Simulation summary

Crystal & Space group & Case & Theory & Remark & Result \\
\hline
Ba2Mo3O8 & C2/m & - & r2SCAN meta-GGA & - & density of states within about 0.4 eV of the Fermi level 0.245 states/eV per atom; spin polarisation near the Fermi level 99.05 %; largest spin moment on one atom 2.136 μB \\
CrMo$_2$ZrN$_4$ & P3m1 & - & MACE-MPA-0 (machine-learned potential) & - & bulk modulus 294 GPa \\
AlCr$_2$TiC$_2$ & P6$_3$/mmc & uniaxially strained by -1% along [0001] & DFT (PBEsol) & - & magnetic moment 0.2 μB/atom \\
Cu$_3$Nb & Fm$\bar{3}$m & - & r2SCAN meta-GGA & - & lattice constant a 5.946 Å; density 8.957 g/cm³; mean distance to the nearest neighbour 2.575 Å \\
YLa$_5$Se$_4$ & I4/m & - & r2SCAN meta-GGA & - & formation energy -1.5 eV/atom \\
Co$_7$Hf & P$\bar{6}$m2 & - & HSE06 hybrid DFT & doubtful: it relaxed to a cell whose proportions differ from the given one's by over 8% & calculated band gap 0.0 eV \\
HgPbCaO$_2$Cl$_2$ & Cm & - & MACE-MPA-0 (machine-learned potential) & - & volume 22 Å³/atom \\
TaGaSrO$_5$ & C2/c & uniaxially strained by +1.5% along [010] & r2SCAN meta-GGA & - & volume 14 Å³/atom \\
K$_2$CsF$_3$ & P$\bar{3}$m1 & - & PET-MAD-S 1.6+D3(BJ) (machine-learned potential) & without LO-TO splitting & highest zone-center phonon 281 cm-1 \\
SrPbCl6 & R-3m & on the lattice of SrPtCl6 & rVV10 & - & electron effective mass 0.16 m_e \\
ErZrCo2 & Fm-3m & - & DFT-LDA & - & density of states within about 0.2 eV of the Fermi level 6.923 states/eV per atom; mean Fermi velocity 0.464 10⁵ m/s; largest spin moment on one atom 0.013 μB \\
C$_{14}$H$_4$Se$_{12}$ & P$\bar{1}$ & - & MS-B86bl & - & calculated smallest direct gap 1.282 eV \\
LaFeO3 & Imma & - & PBEsol+DMFT & - & largest lasting moment of a d shell in the paramagnet 4.640 μB; largest instantaneous moment of a d shell 4.672 μB \\
NiCoMn$_2$ & Cmmm & - & DFT (PBEsol) & - & orbital moment of the most magnetic element 0.009 μB \\
InAu$_5$Co$_4$ & P4/mmm & - & DFT (PBEsol) & - & volume 15 Å³/atom \\
C$_8$H$_6$O$_2$ & P2$_1$/c & - & r2SCAN+D3(BJ) & - & calculated smallest direct gap 2.934 eV \\